Calculated properties

Within r²SCAN, Sn2PdSrSi [I4mm] is found to have a N(E_F) of 0.30 per eV per atom.
BiPd6 [R-3m] was studied in r²SCAN, where its colour parameter L* equals 81, its CIELAB a* equals 2, its CIELAB b* (+ yellow, − blue) equals 4 and its colour coordinate C* (CIELAB) equals 4.